Computed values

rock-salt lead monoselenide in No. 225, sheared by +5.4% between the [001] and [110] axes; r2SCAN; computed lowest direct bandgap 0.622 eV; vs lab value: unstrained PbSe (rocksalt, Fm-3m): smallest direct gap = 0.29 eV (300 K)